| compound | symmetry | system | method | remark | result |
|---|---|---|---|---|---|
| non-crystalline InGaZnO4 | - | reaction In-O + H2S → In-SH + H-O of one molecule with one In-O bond, at one 2.09 Å bond picked for a low transition state, with the attacked In bonded to 5 O, and the leaving O to 1 Zn and 2 In at angles of 93° and 132° to the bond, with the molecule beside it, before it reacts | r2SCAN+rVV10 | a learned potential made the glass; other bonds change too | partial charge of the attacked indium from Bader analysis 1.88 e; leaving O Bader charge -1.24 e; q_Bader(S of the molecule) 0.05 e; Bader effective charge of the H atom that undergoes transfer -0.02 e |
| NH3* → NH2* + H* on a RuSi(110) slab (CsCl type, Ru/Si-terminated) with a preadsorbed N coverage of 6.2 nm⁻² | - | slab cell with a surface area of 0.97 nm² | rev-vdW-DF2 | not checked against measurements; the surface itself rearranges; an adsorbed state may be short-lived | energy of reaction with all species adsorbed separately 0.61 eV |
| Ti | P63/mmc | free-standing 3.94 nm thick (0001) film, 17 atomic layers, 300 K, current along [11-20] | r²SCAN | not checked against measurements; magnetic here, unlike the bulk, perhaps spuriously; functionals differ widely on its moments | width-normalized ballistic conductance at ΔE_F = -0.2 eV 26.5 G₀/nm; width-normalized ballistic conductance at ΔE_F = -0.1 eV 27.3 G₀/nm; width-normalized ballistic conductance at ΔE_F = +0.1 eV 34.7 G₀/nm; width-normalized ballistic conductance at ΔE_F = +0.2 eV 45.1 G₀/nm |
| Si-I | - | complex formed by Ge at a substitutional site and a Li interstitial defect (Ge_Si–Li_i), charge +1, C3v symmetry, atom: the defect's Li, with 1 Ge and 9 Si as neighbours | HSE06 at r2SCAN's lattice | - | highest single-atom vibrational wavenumber in a 64-site cell with one k-point and all other atoms frozen 398 cm⁻¹ |